Li2CdSiSe4 (space group I-4, no. 82), +1.2% equibiaxial strain in (001) / PBEsol / lattice parameter a 5.982 Å / unit-cell parameter c 10.80 Å / ρ 4.042 g/cc / ⟨d_NN⟩ 2.402 Å / shortest bond length from Se to its first coordination sphere 2.288 Å / d_max from Se to its first coordination shell 2.638 Å
FeCoW2O8 (space group P2, no. 3), +3% equibiaxial strain in (001) / PBE / lattice parameter a 4.841 Å / b-axis lattice constant 5.909 Å / unit-cell parameter c 4.865 Å / ρ 7.284 g/cc / ⟨d_NN⟩ 1.903 Å / shortest bond length from Co to its first coordination sphere 2.066 Å